DFT results

Compound; Theory; Result
cyclo[CH₂CHCHCHCHCH]* → C₆H₆* + H* on Ru(0001); rev-vdW-DF2; "d(C–H) at the transition state for the bond being cleaved 1.60 Å; rigid-slab imaginary frequency at the first-order saddle point, given as a positive number 926 cm-1; total net Bader charge of the adsorbed species in the TS geometry -0.39 e; ZPE correction to Ea,fwd -0.14 eV"
bond scission of adsorbed CH₃CH₂CH₂C that gives CH₃CH₂CHC* and H* on rhodium (211); rev-vdW-DF2; "d(C–H) at the transition state for the bond being cleaved 1.61 Å; rigid-slab imaginary frequency at the first-order saddle point, given as a positive number 850 cm-1; total net Bader charge of the adsorbed species in the TS geometry -0.25 e; ZPE correction to Ea,fwd -0.10 eV"
elementary step CH₃C(O)CC(CH)O* + O* → CH₂C(O)CC(CH)O* + OH* on Mo(110); rev-vdW-DF2; "d(C–H) at the transition state for the bond being cleaved 1.64 Å; d(H–O) at the transition state for the incipient bond 1.10 Å; rigid-slab imaginary frequency at the first-order saddle point, given as a positive number 504 cm-1; total net Bader charge of the adsorbed species in the TS geometry -3.17 e; ZPE correction to Ea,fwd -0.12 eV"